{"formula": "monoclinic Cd2SSe4Te", "sg": "C2/m", "case": "superlattice, 2/2 stacking", "xc": "DFT-HSE06", "remark": "doubtful: the k-mesh, or the interpolation on it, may be too coarse", "density of states within about 0.4 eV of the Fermi energy [states/eV per atom]": 0.069}
{"formula": "hexagonal close-packed lutecium", "xc": "r2SCAN+SOC", "density of states within about 0.4 eV of the Fermi energy [states/eV per atom]": 1.463}